First-principles data

Compound  Symmetry  Case  Theory  Remark  Result
the reaction HCOOH* → HCO* + OH* on Mo(321) precovered with 1.8 acac per nm²  -  1.67 nm² cell, acac: acetylacetonate  optB88-vdW//rev-vdW-DF2  the same calculation in rev-vdW-DF2 missed its lab check on clean surfaces' barriers; the layer has a lower arrangement that the search missed  E_TS − E_IS, with the adsorbed reactant as initial state 0.27 eV; reverse E_a relative to isolated adsorbed products 2.10 eV
dissociation of adsorbed MoO2Br2 into adsorbed MoO2Br and Br on I-covered, Si-terminated tetragonal MoSi2(112) (5.6 I nm⁻²)  -  1.24 nm² cell  rev-vdW-DF2  this method missed its lab check on clean surfaces' barriers; the surface itself rearranges; the layer rearranges into a higher form than its reference, and a lower one may exist; the search may have missed a lower arrangement of the layer  E_TS − E_IS, with the adsorbed reactant as initial state 1.23 eV; E_TS relative to the gas-phase reactant -1.09 eV; transition-state energy relative to that on the clean surface, both referenced to the gas phase 1.84 eV
IrF6(ads) on (Al,Ir)-terminated IrAl(110) with CH3(ads) already present at 6.8 nm⁻²  -  1.02 nm² cell  r2SCAN+rVV10//rev-vdW-DF2  the same calculation in rev-vdW-DF2 missed its lab check on clean surfaces; an adsorbed state may be short-lived; the surface itself rearranges; it may split as it lands  weakening of adsorption relative to the clean surface (positive if weaker) 0.25 eV
zinc-blende ZnS  F-43m  Ni on Zn's site, net spin 2 μB at charge 0 and 1 μB at charge -1  hybrid DFT (HSE06)  such barriers missed their lab check, and real ones can be far lower  classical activation energy for electron capture at charge 0, from the CC diagram 0.70 eV; Marcus barrier height for electron trapping at the defect with charge 0 0.63 eV
SiO2(101) (α-cristobalite, 4.9 single silanols/nm²)  -  reaction Mg-O-H* + TiCl4 → Mg-O-TiCl3* + HCl (next cycle's ligand exchange; following O-H* + MgCp2 → O-Mg(C5H5)* + CpH and then O-Mg(C5H5)* + H2O → O-Mg(OH)* + CpH; the grafted Mg is bonded to two O and one OH of the surface), 1.63 nm² cell  r2SCAN+rVV10  the reference surface relaxed to a lower form; the starting fragment isn't quite the equation's  calculated energy gap of the unreacted thin slab including surface states 5.73 eV; calculated band gap E_g of the thin slab with surface states at the transition-state geometry 2.68 eV; calculated gap between the highest occupied and lowest unoccupied levels of the reacted thin slab (surface states included, any gaseous product removed) 4.03 eV
hydrolysis of the Si–O bond of Si(CH3)2(OH)-OH (a low-k organosilicate cluster model) in aqueous solution  -  3 further explicit waters, in pure water, associative path  PBE0-D3(BJ)/SMD//B3LYP-D4  this method missed its lab check  Gibbs free energy of the reactant complex relative to the separated reactants at 25 °C 8.1 kJ mol⁻¹; free energy of TS1 with respect to the isolated reactants at 25 °C (Si–O formation with 3 H transfers) 124.3 kJ mol⁻¹; Gibbs energy change from the separated reactants to the first intermediate (adduct) at 25 °C 119.0 kJ mol⁻¹; Gibbs free energy change from the separated reactants to the second intermediate, an adduct, at 25 °C 132.4 kJ mol⁻¹; free energy of adduct intermediate IM3 with respect to the isolated reactants at 25 °C 120.1 kJ mol⁻¹; ΔG‡(TS4) vs. separated reactants, Si-O breaks, 3 H transfers, 25 °C 123.2 kJ mol⁻¹
unfunctionalized GaN(10-10)  -  ordered monolayer of the sulfonic acid C18H38O3S (R-SO3H → RSO3* + H*, R = octadecyl, H* on a surface anion), 4.06 molecules per nm², 2 per cell  optB88-vdW on rev-vdW-DF2 geometries  this kind of calculation missed its lab check; such changes were mostly too negative  vacuum level shift ΔE_vac on coating, excluding band bending -0.09 eV
interstitial Y atom in organosilicate glass (SiCOH) with one methyl per three Si atoms  -  charge +2, mean over cells' lowest sites  DFT (r2SCAN)  the glass is a bond-switching model  net Bader charge of Y 2.11 e; net magnetic moment (spin) 1 μ_B
initial complex [Sc(N(CH3)2)3, O] of the gas-phase abstraction channel giving Sc(CH3NCH2)(N(CH3)2)2 + OH  -  triplet  PBE0-D3(BJ)//ωB97X-D3(BJ)  not checked against measurements  enthalpy minus the summed enthalpies of the isolated reactants, all at 298 K -245.5 kJ mol⁻¹
OH-terminated anatase TiO2(001) (4.7 terminal OH nm⁻²)  -  F atom (bonded to Si, and to Ti of the surface; one of 2 alike) of intact adsorbed SiF4, coverage 0.78 per nm²  PBEsol ΔSCF on r2SCAN+rVV10 geometries  not checked against measurements; the real surface's full reconstruction is left out  F 1s BE shift (reference: F attached to Si in SiF4 vapor) -2.97 eV
amorphous Ga-Zn oxide (Ga:Zn = 5:1)  -  O atom (bonded to 3 Ga; 3.74 Å from the defect) at interstitial H (charge -1; as a hydroxyl; nearest metals Ga at 2.3 Å, Ga at 2.4 Å, Ga at 2.4 Å, Zn at 2.7 Å and Ga at 3.1 Å)  HSE06 on r2SCAN geometries  such values missed their lab check; a learned potential made the glass; metals trap two of the electrons; includes a lasting rearrangement of the glass  C_Q (e²qQ/h) of ¹⁷O 6.47 MHz
Si–Ge bond oxidation by aqueous H2O2/HCl in the SiH3-GeH3 cluster model of SiGe  -  3 further explicit waters, etchant at 1 mol/L, its parts already together, one-step oxidation  ωB97M-V/C-PCM//B3LYP-D4  this method missed its lab check  Gibbs free energy of the reactant complex relative to the separated reactants at 25 °C 41.1 kJ mol⁻¹; Gibbs energy of the transition state relative to the separated reactants (Si-O forms, Ge-O forms, Si-Ge breaks, O-O breaks and 2 H transfers, 25 °C) 132.9 kJ mol⁻¹; free energy of the product complex with respect to the isolated reactants at 25 °C -408.3 kJ mol⁻¹
(In, F) co-substituted perovskite BaZrO3 (1 In on Zr sites and 1 F on O sites per 8 formula units)  -  lowest arrangement found, stress-free, space group Pm, pseudocubic axes a ≤ b ≤ c, single domain at 0 K and fixed strain  DFT-PBEsol  the same calculation in r2SCAN+rVV10 missed its lab check; the cell is polar, so this may be a frozen ferroelectric's response; its symmetry isn't settled  Tr(ε_static)/3 45.5; static ε_r (E ∥ a) 44.3; ε_b(0) 41.0; zero-frequency relative permittivity for E ∥ c 51.2
fluorinated monoclinic HfO2(-111), with 18.3 F per nm²  -  surface O atom (bonded to 3 Hf; 3.3 Å below the adsorbate-free surface's top heavy atom; one of 3 alike) beside intact adsorbed ZrCp(NMe2)3, coverage 0.76 per nm²  r2SCAN on r2SCAN+rVV10 geometries  the surface is metastable, as it has a lower form; partly dissociated, with a bond stretched by over 18%; a bond of the surface opens  ground-state QTAIM charge of O -1.29 e; Bader charge of O with the core hole (hole charge included) -0.78 e; initial-state ΔBE(O 1s) range across like atoms (max − min) 0.34 eV
ligand redistribution WHF5(g) + BH3(g) → WH2F4(g) + BH2F(g)  -  -  r2SCAN-D4//ωB97X-D3(BJ)  not checked against measurements  ΔH_rxn at 298 K -46.2 kJ mol⁻¹
N at a subsurface interstitial site of Ru(10-11)  -  the most weakly bound atom of an adsorbed layer of 4.5 N atoms/nm² (3 per cell), with the others left on the surface, most stable site 2.15 to 4.3 Å deep  r2SCAN+rVV10 on rescaled rev-vdW-DF2 geometries  the same calculation in rev-vdW-DF2 missed its lab check on pure metals  ΔE vs. N(ads) 2.52 eV
Ga2O3 in the amorphous state  -  O atom (bonded to 3 Ga; 2.89 Å from the defect) at an O vacancy (charge +2; the missing O was bonded to 3 Ga; nearest metals Ga at 2.3 Å, Ga at 2.3 Å, Ga at 2.5 Å, Ga at 3.1 Å and Ga at 3.1 Å)  DFT (r2SCAN)  such values missed their lab check; a learned potential made the glass  C_Q (e²qQ/h) of ¹⁷O 5.73 MHz; quadrupolar asymmetry 0.51
B3-type Al0.75Sc0.25N with cation-site occupancies of 8.33% Ca and 8.33% Zr  -  stress-free, one quasi-random Al28Sc12Zr4Ca4N48 cell  r2SCAN+rVV10  -  V per cation 24.51 Å3
gaseous TaHCl  -  name: chlorohydridotantalum  binary-encounter-Bethe (BEB) theory on G0W0 levels//ωB97X-D3(BJ)  not checked against measurements; a ground state's spin is unsure  k_iz (Maxwellian, T_e = 2 eV) 8.2e-16 m³/s; k_iz (Maxwellian, T_e = 3 eV) 4.7e-15 m³/s; k_iz (Maxwellian, T_e = 5 eV) 2.3e-14 m³/s; k_iz (Maxwellian, T_e = 10 eV) 9.4e-14 m³/s
SiCl4* → SiCl3* + Cl* step on a NiSi(111) slab with Ni/Si termination and 0.6 iPr-dad per nm² already adsorbed  -  1.54 nm² cell, iPr-dad: 1,4-diisopropyl-1,4-diazabutadiene  rev-vdW-DF2  the saddle is mainly another motion than the bond's breaking  d_TS(Si-Cl), breaking bond 2.09 Å; magnitude of the imaginary vibrational wavenumber at the saddle point, slab kept rigid 98 1/cm; net charge on the adsorbate at the saddle point (Bader partitioning) -0.32 e; zero-point energy contribution to the forward activation barrier -0.03 eV
Al2O3-covered 4H-SiC(0001)  -  O atom (bonded to 2 Al at 1.71 to 1.77 Å with an angle of 111°; 4.7 Å from the defect's centre; 3.1 Å into the amorphous Al2O3 from the interface at the Si face (0001) of 4H-SiC) at interstitial H (charge -1; 2.9 Å into the amorphous Al2O3 from the interface at the Si face (0001) of 4H-SiC) in a stack  PBEsol ΔSCF on HSE06 geometries  atoms' shifts narrowly missed their lab check; one small model of the interface; includes a wider rearrangement of the stack  O 1s binding energy shift relative to the average inside the defect-free amorphous Al2O3 -2.01 eV; O 1s core-level shift in the initial-state approximation, relative to the average for atoms inside the amorphous Al2O3 in the absence of the defect -1.68 eV; O 1s binding energy shift arising from final-state effects, relative to the average line inside the amorphous Al2O3 in the absence of the defect -0.33 eV
O interstitial in amorphous InGaZnO4  -  at a site where it rests at charge 0 as a peroxide ion, with O bonded to Ga at 1.86 Å, and O bonded to Zn at 2.01 Å, In at 2.15 Å, Fermi level at the conduction band minimum, against ½O2  HISS  a learned potential made the glass; not checked against measurements, and a related check on crystals missed; one site in one model; includes a lasting rearrangement of the glass  E_f (q = -2) -2.36 eV
S diffusion along the coincidence interface of Cu(111) with two sheets of graphene  -  matched at 12:13 surface cells, rotated by 16.1°, graphene strained by -1.5% and -1.5%  rev-vdW-DF2  the same calculation in r2SCAN missed its lab check; an idealized interface  segregation energy from the Cu lattice interior, most stable bulk site as reference (negative = stable segregation) -1.26 eV
cubic Sc2O3  Ia-3  point defect K_Sc, on the 8a site with 6 O neighbours at a mean 2.12 Å  r2SCAN with HSE06 band edges + a polaron self-interaction correction  -  ZPL energy for electron capture by the -1 charge state 4.31 eV; relaxation energy for electron capture in charge state -1 1.18 eV; average phonon energy for electron capture in charge state -1 62 meV; lower-bound Huang-Rhys factor for capture of an electron by the defect with charge -1 19.0; classical ΔE_b for nonradiative electron capture at charge -1 2.07 eV; FWHM at room temperature of the luminescence from electron capture by a centre of charge -1 0.70 eV
Al–Ti co-doped polar o-phase Hf0.5Zr0.5O2 (Pca2_1) with Al on 6.25% and Ti on 3.12% of cation sites, compensated by vacancies on 1.56% of O sites  -  stress-free, one quasi-random Zr15Hf14Al2TiO63 cell, single domain, axis 1 the long one and 3 along the polarization as counted from fluorite  DFT (r2SCAN)  not checked against measurements  elastic stiffness C44 71 GPa; elastic stiffness C55 46 GPa; elastic stiffness C66 94 GPa
3C-SiC  F-43m  Zn on Si's site, 3C polytype, charge +1, spin 3/2, about Td symmetry, nucleus: Si with 4 C at 1.88 to 1.89 Å, 3.46 Å from the atom with the most spin, mean of 12 alike  PBEsol on HSE06 geometries  the isotropic part lacks core polarization  ²⁹Si Fermi contact term 1.44 MHz; axial component b of the ²⁹Si hyperfine tensor (A∥ = a + 2b) -0.08 MHz
ligand redistribution GeH(CH3)3(g) + Al(CH3)3(g) → Ge(CH3)4(g) + AlH(CH3)2(g)  -  -  PBE0-D3(BJ)//ωB97X-D3(BJ)  not checked against measurements  ΔH_rxn at 298 K 11.3 kJ mol⁻¹
C  Fd-3m  Al on C's site next to Mg on C's site, charge -1, atom: Al with 6 C at 1.87 to 2.27 Å and 1 Mg at 2.19 Å, part of the defect  PBEsol ΔSCF on r2SCAN geometries  such values missed their lab check, which had only other elements; one k-point can split like atoms by about 0.3 eV  Al 2p core-level shift with respect to Al_C in the -1 charge state 0.90 eV
a-Al2O3-coated a-In3GaZn2O8  -  O atom (bonded to 1 Al at 1.76 Å and 2 In at 2.06 to 2.09 Å; 2.9 Å from the defect's centre; 2.2 Å into the amorphous In3GaZn2O8 from the interface) at an O vacancy with added S (charge 0; 0.4 Å into the amorphous Al2O3 from the interface) in a stack  HSE06 ΔSCF  atoms' shifts narrowly missed their lab check; one small model of the interface; includes a wider rearrangement of the stack  O 1s core-level shift relative to the same atom in the defect-free structure 0.50 eV
parallel CdCl2 on SnSe2 bilayer at the 50% point between AbC AbC and AbC BcA stacking  -  sites lettered from the bottom, anions in capitals, strained to a common lattice  DFT (LDA)  not checked against measurements  ΔE_stack vs. AbC AbC 14.63 meV per unit cell; vertical separation between the closest atomic planes of neighboring layers 3.089 Å; out-of-plane potential difference (top minus bottom, in vacuum) 86.9 mV
a shorted capacitor of wurtzite Al0.67Sc0.33N (0001) between Ti-ended TiN(111) electrodes  -  8 cation planes thick, ordered alloy with zigzag chains of the rarer cation, rock-salt TiN strained to fit the film, abrupt single-domain model, with Pt in place of the metal of the electrode's first plane at its top interface, polarized away from the top interface  RPBE on r2SCAN+rVV10 geometries  not checked against measurements; the electrode is strained by up to 5.6%; an electrode reconstructed  internal electric field along the film normal (positive along the polarization) 0.1 MV/cm
amorphous In-Ga-Zn oxide (In:Ga:Zn = 4:1:1)  -  In atom (bonded to 5 O; 3.72 Å from the defect) at an O vacancy holding one H (charge +1; as H on metal; the missing O was bonded to 3 In; nearest metals In at 2.1 Å, In at 2.2 Å, In at 2.2 Å, In at 3.0 Å and In at 3.5 Å)  DFT (r2SCAN)  not checked against measurements; a learned potential made the glass; without the cell's charged background, about 0.2 eV higher per unit of positive charge; with the core hole its sign may differ  initial-state ΔBE(In 1s) vs. the In mean in the defect-free film 0.29 eV; defect-induced initial-state shift in the In 1s binding energy of the same atom 0.10 eV